First-principles data

When the band of the O-H stretch of OH bonded to Hf (the 3rd highest in wavenumber of 3 such; one mode per cell) at the reacting site before the step Hf-O-H* + HfCl4 → Hf-O-HfCl3* + HCl (earlier: HfCl4 binds at O-H and loses Cl as HCl, then H2O replaces the grafted group's Cl with OH, releasing HCl (three times)) on α-cristobalite SiO2(101) with 4.9 single silanols per nm² (1.6 nm² cell) is calculated with PBEsol, the mean length of the stretching bonds is 0.973 Å.

When gaseous ZnEt(tBu) (name: (tert-butyl)(ethyl)zinc) is calculated with ωB97M-V//ωB97X-D3(BJ) (remark: not checked against measurements), the adiabatic ionization energy is 7.60 eV.

We ran r2SCAN+rVV10 on rescaled rev-vdW-DF2 geometries on Ge in place of one W atom 4.6 Å below the W(100) surface (remark: the same calculation in rev-vdW-DF2 missed its lab check on pure metals) and found that its substitution energy (Ge taken from solid Ge, W returned to solid W) is 1.53 eV.

We ran RPBE//r2SCAN+rVV10 on the reaction CH3* + H* → CH4(g) (recombinative desorption) at two neighbouring top atoms (Ga-CH3 and Ga-H) on otherwise H-passivated GaN(0001) slab in which one Mg replaces the nearest like top-layer atom not bonded to the reactive site (three out of four top-layer atoms carry H, 1.05 nm² simulation cell) (remark: not checked against measurements; other bonds change too; the surface rearranged as it relaxed) and found that its reaction energy (to the separated products) is -0.49 eV and its reaction energy (to the adsorbed products, before desorption) is -0.31 eV.

We ran r2SCAN on the noncentrosymmetric orthorhombic Pca2₁ polymorph of ZrO$_{2}$ ((001)-oriented film under +1% epitaxial (biaxial) strain, coherent switching in which polar and spacer layers interchange) (remark: not checked against measurements) and found that its switching barrier is 40.5 meV per formula unit and its spontaneous polarization (half the charge switched along c) is 47.6 μC/cm².

When an O atom (bonded to 1 In, 1 Ga and 1 Zn; 3.45 Å from the defect) at an O vacancy (charge +2; the missing O was bonded to 1 In and 3 Zn; nearest metals Zn at 2.0 Å, Zn at 2.1 Å, In at 2.3 Å, Zn at 2.6 Å and In at 3.2 Å) in non-crystalline InGaZnO$_{4}$ is calculated with LAK on r2SCAN geometries (remark: such values missed their lab check; a learned potential made the glass; the sign means little, as η is near 1), the quadrupole coupling C_Q of ¹⁷O is 2.53 MHz.

When an In atom (bonded to 5 O; 3.79 Å from the defect) at an O vacancy holding one H (charge +1; as H on metal; the missing O was bonded to 1 In and 3 Zn; nearest metals Zn at 2.0 Å, In at 2.1 Å, Zn at 2.4 Å, Zn at 2.5 Å and Zn at 3.4 Å) in amorphous oxide with a metal composition of In:Ga:Zn = 3:1:2 is calculated with r2SCAN (remark: such values missed their lab check, which had only other elements; a learned potential made the glass), the quadrupole coupling C_Q of ¹¹⁵In is 166 MHz and the field-gradient asymmetry η is 0.56.

When substitutional I in tellurium-I is calculated with DD-RSH-CAM + a hydrogenic model with r2SCAN's band mass (remark: an unsure finite-size correction; spin-orbit coupling matters here, and is left out; this method missed its lab check), the transition level above valence band (+1/0) is 0.44 eV and the transition level below conduction band (+1/0) is 0.00 eV.

We ran rev-vdW-DF2 on SiH$_{2}$Cl on Si-terminated RhSi(011) in the MnP structure, indexed with b < a < c (remark: some starts fell apart, so it may be short-lived) and found that its net Bader charge on the adsorbate is 0.12 e, its work function change on adsorption (one adsorbate per 1.58 nm²) is -0.12 eV and its highest harmonic wavenumber of the adsorbate is 2155 cm-1.

When gaseous SeMe(SiH3) is calculated with PBE0-D3(BJ), the Se-C distance (centre to ligand) is 1.958 Å, the Se-Si distance (centre to ligand) is 2.265 Å, the intrinsic atomic orbital charge on the central Se is -0.10 e and the Bader charge on the central Se is -0.55 e.

We ran r2SCAN on an In atom (bonded to 5 O; 3.40 Å from the defect) at interstitial H (charge -1; as H on metal; nearest metals In at 1.7 Å, In at 2.1 Å, Zn at 2.5 Å, In at 3.2 Å and In at 3.4 Å) in amorphous oxide with a metal composition of In:Ga:Zn = 2:1:1 (remark: such values missed their lab check, which had only other elements; a learned potential made the glass; usually not the lowest form at this charge; includes a lasting rearrangement of the glass) and found that its quadrupole coupling C_Q of ¹¹⁵In is 121 MHz and its field-gradient asymmetry η is 0.22.

We ran transition-state theory on optB88-vdW//r2SCAN+rVV10 on the reaction O-H* + MoO2Cl2 → O-MoOCl2(OH)* on O-terminated TiN(111) with 1 ML O on the sites of the next N layer and H on 1/3 of the O atoms (at a gas pressure of 10 Pa, in a 0.93 nm² simulation cell) (remark: r2SCAN+rVV10 missed its lab check on sticking probabilities; crowded by its periodic images; the adsorbed molecule is an ion; the product can fall back, so it assumes a further step that takes 1 s) and found that its log10 of the net rate per site in s⁻¹, ignoring competing reactions (150 °C) is 0.4, its log10 of the net rate per site in s⁻¹, ignoring competing reactions (250 °C) is -1.9, its log10 of the net rate per site in s⁻¹, ignoring competing reactions (350 °C) is -3.8 and its log10 of the net rate per site in s⁻¹, ignoring competing reactions (450 °C) is -5.1.

We ran ωB97M-V/SMD//B3LYP-D4 on the aqueous reaction Si(OH)3(C≡CH) + H2O → C2H2 + Si(OH)4 (undissociated species, c = 1 mol/L, pure H2O as implicit solvent only) (remark: checked against only a few measurements) and found that its Gibbs energy of reaction at 25 °C is -68.8 kJ/mol and its electronic energy of reaction is -62.6 kJ/mol.

When the surface reaction CH$_{3}$NCH$_{2}$_ads → CH$_{3}$NCH_ads + H_ads on single-crystal Mo(111) is calculated with rev-vdW-DF2 (remark: not checked against measurements), the reaction energy (each species adsorbed separately) is -0.12 eV.

We ran transition-state theory on rev-vdW-DF2//r2SCAN+rVV10 on the reaction Hf(NMe2)4 → Hf(NMe2)3* + NMe2* (Hf(NMe2)4 = tetrakis(dimethylamido)hafnium) at a full inhibitor layer of 1,3-dimethylimidazol-2-ylidene (bound by IMe → C5H7N2* + ½ H2; 3.4 per nm²) on bare Cu(111) (1.48 nm² cell, gas at 10 Pa) (remark: not checked against measurements; from a constrained structure, not a true saddle; the inhibitors move aside, over an unknown barrier; with estimated vibrations) and found that its log10 of the rate constant of the reaction from the adsorbed state in s⁻¹ (250 °C) is -27.2.

When C at the Σ9 (221)[1-10] symmetric tilt grain boundary in fcc Ir (one solute atom per 0.89 nm²) is calculated with r2SCAN (remark: not checked against measurements), the free-surface segregation energy from an interstitial site in bulk Ir (negative if bound) (solute at its most stable site on either fracture surface) is -2.34 eV.